Calculated properties

With r2SCAN meta-GGA, we obtain for an O interstitial in HfZrO₄ in Pc (an ordered alloy) a metastable (+1/0) donor level above the valence band of 0.15 eV, a metastable (0/-1) acceptor level above the valence band of 1.87 eV and a metastable (-1/-2) double acceptor level above the valence band of 1.08 eV.
With HSE06 hybrid DFT, we obtain for the complex formed by Sr at the Hf position and an O-site vacancy in monoclinic HfO₂ (remark: the host may rearrange around Sr_Hf–v_O(+2); a lower state of Sr_Hf–v_O(+2) may be missing) a metastable (+2/+1) double donor level above the valence band of 1.06 eV and a metastable (+2/+1) double donor level below the conduction band of 4.62 eV.
Calculations on the complex formed by Al at the Zr position and La at the Zr position in monoclinic ZrO₂ with r2SCAN meta-GGA yield a metastable (-1/-2) double acceptor level above the valence band of 0.90 eV.
Calculations on the complex formed by C at the O position and F at the O position in beta-Ga₂O₃ in C2/m with r2SCAN meta-GGA yield a metastable (+2/+1) double donor level above the valence band of 0.81 eV, a metastable (+1/0) donor level above the valence band of 2.13 eV and a metastable (0/-1) acceptor level above the valence band of 2.35 eV.
Calculations on the complex formed by Zn at the Al position and Zr at the Al position in α-Al₂O₃ with r2SCAN meta-GGA yield a metastable (-1/-2) double acceptor level above the valence band of 7.12 eV.
Calculations on Hf on Si's site next to O on N's site in beta-Si3N4 in P63/m with HSE06 hybrid DFT yield a metastable (+1/0) donor level above the valence band of 4.02 eV, a metastable (+1/0) donor level below the conduction band of 1.75 eV, a metastable (-2/-3) triple acceptor level above the valence band of 3.64 eV and a metastable (-2/-3) triple acceptor level below the conduction band of 2.14 eV.